| formula | symmetry | case | theory | remark | result |
|---|---|---|---|---|---|
| monoclinic ZrO<sub>2</sub> | - | complex of an oxygen vacancy and gallium replacing zirconium, charge -2, spin 1/2, on the O site with 3 Zr at a mean 2.09 Å, about C1 symmetry, nucleus: Zr with 7 O at 2.09 to 2.27 Å, 3.36 Å from the atom with the most spin | r2SCAN on HSE06 geometries | not checked against measurements | ⁹¹Zr quadrupole coupling constant C<sub>Q</sub> -21.0 MHz |
| a-In–Ga–Zn–O with cation ratio In:Ga:Zn = 1:2:1 | - | O atom (neighbours Ga at 1.79 Å (which has 4 O), Zn at 1.94 Å (4 O), Ga at 2.00 Å (4 O); 2.64 Å from the defect) at interstitial H (charge -1; as H on metal; nearest metals Ga at 1.6 Å, Ga at 2.7 Å, Zn at 2.7 Å, Zn at 3.0 Å and Zn at 3.3 Å) | LAK on r2SCAN geometries | such values missed their lab check; a learned potential made the glass; usually not the lowest form at this charge | C_Q (e²qQ/h) of ¹⁷O 5.00 MHz; quadrupole asymmetry parameter η 0.73 |
| alpha-GaN | - | complex of manganese replacing gallium and aluminum replacing gallium, charge 0, spin 2, about Cs symmetry, nucleus: Mn with 4 N at 1.95 to 2.02 Å, part of the defect and with the most spin | DD-PBE0 on HSE06 geometries | transition-metal guests' couplings missed their lab check; the orbital term is left out, and may be large | A<sub>iso</sub>(⁵⁵Mn) -95.7 MHz; ⁵⁵Mn anisotropic hyperfine coupling b (A∥ = a + 2b) 19.9 MHz |
| (101)-oriented alpha-cristobalite SiO<sub>2</sub> with 4.9 Q3 Si-OH surface sites per nm² | - | band of the umbrella of CH3 bonded to C (one mode per cell) at the reacting site before the step O-Hf(NEtMe)(OH)2* + H2O → O-Hf(OH)3* + HNEtMe (earlier: Hf(NEtMe)4 binds at O-H and loses NEtMe as HNEtMe, then H2O replaces the grafted group's NEtMe with OH, releasing HNEtMe (twice)), slab model with a cell area of 1.6 nm² | GGA-PBEsol | such values missed their lab check in r2SCAN+rVV10 | harmonic vibrational frequency 1329 cm⁻¹ |
| *IrF<sub>6</sub> → *IrF<sub>5</sub> + *F on NH*-precovered Ir(211), 7.3 NH* nm⁻² | - | periodic surface cell of 1.09 square nanometres | RPBE//rev-vdW-DF2 | includes a transfer of charge that depends on the cell, and is probably overstated; the layer rearranges into a higher form than its reference, and a lower one may exist | activation energy from the adsorbed reactant 1.53 eV |
| amorphous indium gallium oxide with an atomic In:Ga ratio of 2:1 | - | O atom (bonded to 3 In and 1 Ga; 2.62 Å from the defect) at an O vacancy (charge +2; the missing O was bonded to 2 In and 1 Ga; nearest metals In at 2.2 Å, In at 2.2 Å, Ga at 2.9 Å, In at 3.1 Å and Ga at 3.2 Å) | r2SCAN meta-GGA | such values missed their lab check; a learned potential made the glass | C_Q (e²qQ/h) of ¹⁷O -2.78 MHz; quadrupole asymmetry parameter η 0.77 |
| diamond-cubic Ge | Fd-3m, no. 227 | substitutional lithium | HSE06 + a hydrogenic model with r2SCAN's band mass | an unsure finite-size correction; spin-orbit coupling matters here, and is left out; may be too deep; this method missed its lab check | (1−/0) level relative to the valence band maximum 0.01 eV; (1−/0) level's depth below the conduction band minimum 0.75 eV |
| 4H-SiC | P63mc | Cd on C's site, 4H polytype, hexagonal (h) C site, neutral, 2 unpaired electrons, 1e20 defects/cm³, averaged over directions | PBEsol (partly with r2SCAN force constants) + T-matrix and Boltzmann transport | the same calculation in r2SCAN missed its lab check; leaves out scattering by the defect's spin or reorientation; from a small supercell, whose images affect the defect strongly | lattice thermal conductivity (LTC) at T = 200 K 153 W/(m·K); lattice thermal conductivity (LTC) at T = 400 K 93.2 W/(m·K); lattice thermal conductivity (LTC) at T = 600 K 71.1 W/(m·K) |
| adsorbate-free RuO<sub>2</sub>(110) | - | etch step *Ru + *OH + HF(g) → *Ru-F + H2O(g) (HF turning OH into H2O; once the site has reacted with 1 HF), in-plane supercell area: 1.18 nm2 | r2SCAN+rVV10 | not checked against measurements; no saddle was found; r2SCAN+rVV10's magnetism here may be an artefact; the barrier from the intact adsorbed state is unknown | activation energy referenced to the starting configuration of the path 0.00 eV |
| cubic diamond (C) | - | complex of a vacancy and substitutional tin, total spin moment of 2 μB in the 0 charge state and 1 μB in the -1 charge state | r2SCAN meta-GGA | this method missed its lab check | (1−/0) level relative to the valence band maximum 1.86 eV; (1−/0) level's depth below the conduction band minimum 2.50 eV |
| aqueous [Ta(C6H10NO4)(OH)2(H2O)] | - | distorted pentagonal bipyramidal, singlet, ligand bound by 2 alcohol O, 1 amine N and 1 carboxyl O; ligand, in any protonation state: bicinate | ωB97M-V/SMD//B3LYP-D4 with no outer waters | - | Ta–O(water) Wiberg bond order 0.31 |
| h-BN | - | magnesium replacing boron, total spin moment of 1 μB in the 0 charge state and 0 μB in the -1 charge state | DD-r2SCAN + one-dimensional multiphonon theory with HSE06 coupling | it has rearranged away from the named sites; from an extrapolated curve; other routes probably dominate; such values missed their lab check badly, and real capture can be far faster | σ<sub>p</sub> (direct multiphonon, 300 K, q = -1) 1.1e-19 cm² |